DFT results

Formula & Symmetry & Case & Method & Remark & ΔE$_{f}$ [eV] \\
\hline
YRuAl11 & P-1 & neutral Al vacancy (next to 12 Al, 1 Ru and 1 Y), 26-atom cell, from the pure elements & r2SCAN+SOC & doubtful: it includes the strain energy of another functional's geometry & 0.9 \\
Zr5In3 & P63/mcm & neutral Zr interstitial, 32-atom cell, Zr-rich & PET-OMAD-S (machine-learned potential) & - & 0.9 \\